Task: estimate the transition-state theory on r2SCAN+rVV10 result for the reaction Mo(CO)3(cht·H)* + H2 → MoH(CO)3* + cht·H2 on methylated amorphous SiO2 (a model of SiOCH), with 2.8 Si-CH3 and 1.4 OH per nm², carrying the product of O-H* + Mo(cht)(CO)3 → O-Mo(CO)3(cht·H)* (1.45 nm² cell, gas at 10 Pa) (remark: not checked against measurements; a higher saddle may lie on the way; one patch of a glass that a learned potential made; the precursor's own reaction is doubtful; the slab may have a lower form; with estimated vibrations).
Answer: activation energy of the reaction from the adsorbed state, from the local Arrhenius slope at 250 °C 0.99 eV, log10 of the frequency factor for reaction of the adsorbed molecule in s⁻¹ at 250 °C 10.0, log10 of the first-order rate constant for reaction of the adsorbed species, in s⁻¹, at 250 °C 0.5, log10 of the backward rate constant (s⁻¹) at 250 °C 3.0 and log10 of the reactive sticking coefficient at 250 °C -12.6

Task: estimate the transition-state theory on r2SCAN+rVV10 (no better than guessing on published processes) result for the initial uptake of RuO4 with no inhibitor on bare Ru(0001) versus β-Si3N4(0001) with 6.0 Cl and 6.0 NH per nm² (precursor at 10 Pa) (remark: this method missed its lab check on sticking probabilities; first steps on ideal surfaces, not a film's selectivity; this approach missed its lab check on selectivity; uptake on Ru(0001) may be too high; uptake on chlorinated Si3N4 may be too low).
Answer: uptake rate ratio, Ru(0001) versus chlorinated Si₃N₄ (log10), at 150 °C 22.4 and uptake rate ratio, Ru(0001) versus chlorinated Si₃N₄ (log10), at 250 °C 18.9

Q: What does transition-state theory on r2SCAN+rVV10 give for the reaction [C4H9S]* + Y(MeCp)3 → MeCp* + [C4H9S]Y(MeCp)2 (Y(MeCp)3 = tris(methylcyclopentadienyl)yttrium) at a full inhibitor layer of butanethiol (bound by BuSH → C4H9S* + ½ H2; 5.6 per nm²) on clean TiN(100) surface (1.78 nm² cell, gas at 10 Pa) (remark: not checked against measurements; an inhibitor lifts off the surface, over an unknown barrier; from a constrained structure, not a true saddle; its electronic state is in doubt; the reference layer relaxed to a lower form; with estimated vibrations)?
A: The activation energy of the reaction from the adsorbed state, from the local Arrhenius slope at 250 °C is 4.86 eV, the log10 of the frequency factor for reaction of the adsorbed molecule in s⁻¹ at 250 °C is 13.3 and the log10 of the first-order rate constant for reaction of the adsorbed species, in s⁻¹, at 250 °C is -33.5.

Task: estimate the transition-state theory on r2SCAN+rVV10 result for dimethylbis(methylcyclopentadienyl)hafnium adsorbed on a full inhibitor layer of acetylacetone (enol) (bound by Hacac → C5H7O2* + ½ H2; 2.7 per nm²) on pristine W(110) (1.48 nm² cell) (remark: not checked against measurements; with estimated vibrations).
Answer: E_a(molecular desorption, 250 °C) in the Arrhenius rate law 0.58 eV, log10 of the desorption prefactor of the molecularly adsorbed species in s⁻¹ at 250 °C 18.4, decadic logarithm of the molecular desorption rate constant in s⁻¹ at 150 °C 11.4 and decadic logarithm of the molecular desorption rate constant in s⁻¹ at 250 °C 12.7

Task: estimate the transition-state theory on optB88-vdW//r2SCAN+rVV10 result for HfCl4 adsorbed on a full inhibitor layer of pyridine (bound by pyridine → C5H4N* + ½ H2; 4.2 per nm²), less one molecule per cell, on bare Pt(111) (1.67 nm² cell, gas at 10 Pa) (remark: not checked against measurements; it binds more strongly between the inhibitors; rates may be too high at low temperature; with estimated vibrations).
Answer: log10 θ_eq of the intact molecule at 250 °C, neglecting reactions -4.8

Q: What does transition-state theory on r2SCAN+rVV10 give for bis(ethylcyclopentadienyl)ruthenium adsorbed on a full inhibitor layer of imidazole (bound by imidazole → C3H3N2* + ½ H2; 6.1 per nm²) on bare Cu(111) (1.48 nm² cell) (remark: not checked against measurements; with estimated vibrations)?
A: The E_a(molecular desorption, 250 °C) in the Arrhenius rate law is 0.57 eV, the log10 of the desorption prefactor of the molecularly adsorbed species in s⁻¹ at 250 °C is 18.2, the decadic logarithm of the molecular desorption rate constant in s⁻¹ at 150 °C is 11.4 and the decadic logarithm of the molecular desorption rate constant in s⁻¹ at 250 °C is 12.7.

Task: estimate the transition-state theory on rev-vdW-DF2//r2SCAN+rVV10 result for tetrakis(dimethylamido)hafnium adsorbed on a full inhibitor layer of (dimethylamino)trimethylsilane (bound by SiMe3(NMe2) → SiC5H14N* + ½ H2; 1.9 per nm²), less one molecule per cell, on pristine Ir(111) (1.59 nm² cell, gas at 10 Pa) (remark: not checked against measurements; with estimated vibrations).
Answer: log10 θ_eq of the intact molecule at 250 °C, neglecting reactions 0.0

Task: estimate the transition-state theory on rev-vdW-DF2//r2SCAN+rVV10 result for the reaction N-H* + Cu(dmap)2 → N-Cu(dmap)* + Hdmap (Cu(dmap)2 = bis(1-dimethylamino-2-propoxo)copper) on amorphous Si3N4 with 4.3 NH2 and 4.3 NH per nm² (2.33 nm² cell, gas at 10 Pa) (remark: this method missed its lab check on sticking probabilities; its edge-sharing tetrahedra may be unusually reactive; one patch of a glass that a learned potential made; the slab has a lower form).
Answer: log10 of the net turnover frequency in s⁻¹ at 150 °C, neglecting competing reactions 1.0, log10 of the net turnover frequency in s⁻¹ at 250 °C, neglecting competing reactions 0.6, log10 of the net turnover frequency in s⁻¹ at 350 °C, neglecting competing reactions 0.1 and log10 of the net turnover frequency in s⁻¹ at 450 °C, neglecting competing reactions -0.3

Task: estimate the rev-vdW-DF2//r2SCAN+rVV10 result for the reaction Ru(C6H6)(chd·H)* + H2 → Ru(chd·H)(H2)* + C6H6 (with the co-reactant's H-H bond parted) on amorphous Al₂O₃ with adsorbed O-Ru(C₆H₆)(chd·H)* (OH density 7.2 per nm²) from the addition of Ru(C₆H₆)(chd) to O-H* with no gas-phase byproduct (1.11 nm² cell) (remark: not checked against measurements; one patch of a glass that a learned potential made; the slab has a lower form).
Answer: reaction energy from the separated reactants to the separated products 0.68 eV

Q: What does transition-state theory on optB88-vdW//r2SCAN+rVV10 give for the reaction C4H11OSi* → CH2* + C3H9OSi* at a full inhibitor layer of methoxytrimethylsilane (bound by SiMe3(OMe) → SiC4H11O* + ½ H2; 2.5 per nm²) on pristine Ru(0001) (1.57 nm² cell) (remark: r2SCAN+rVV10 missed its lab check on layers' densities and losses; an unconfirmed saddle; some of the layer's molecules broke further as it was packed; with estimated vibrations)?
A: The Arrhenius E_a of the forward reaction at 250 °C is 0.27 eV, the base-10 logarithm of the forward rate constant in s⁻¹ at 250 °C is 10.9 and the base-10 logarithm of the per-site forward rate in s⁻¹ at 250 °C, assuming no reverse reaction is 10.9.

Q: What does r2SCAN+rVV10 give for the reaction Ru(EtCp)2 → C14H17Ru* + H* (by C-H scission, and then H2O leaves to the gas; Ru(EtCp)2 = bis(ethylcyclopentadienyl)ruthenium) at a full inhibitor layer of (dimethylamino)trimethylsilane (bound by SiMe3(NMe2) + H* → SiC3H9* + C2H7N; 2.8 per nm²), less one molecule per cell, on model of the native oxide film on cobalt, wurtzite CoO(0001) with bridging OH at a surface density of 5.7 nm⁻² (1.40 nm² cell) (remark: not checked against measurements)?
A: The ΔE_TS (vs. separated reactants) is -0.21 eV, the E_a from the adsorbed state is 0.81 eV, the ΔE_TS, inhibited minus uninhibited surface, each at its best site is -0.31 eV, the reaction energy from the separated reactants to the adsorbed products is -0.38 eV and the reaction energy from the separated reactants to the separated products is 0.41 eV.

Q: What does ωB97M-V//r2SCAN+rVV10 give for the reaction Ru(C6H6)(chd·H)* + H2 → Ru(chd·H)(H2)* + C6H6 (with the co-reactant's H-H bond parted) on amorphous HfO₂ with adsorbed O-Ru(C₆H₆)(chd·H)* (OH density 6.7 per nm²) from the addition of Ru(C₆H₆)(chd) to O-H* with no gas-phase byproduct (1.19 nm² cell) (remark: not checked against measurements; a lower path may exist; a structure isn't fully relaxed; one patch of a glass that a learned potential made; the saddle may be that of another motion)?
A: The E_a from the adsorbed state is 1.56 eV and the ΔE_TS (vs. separated reactants) is 1.42 eV.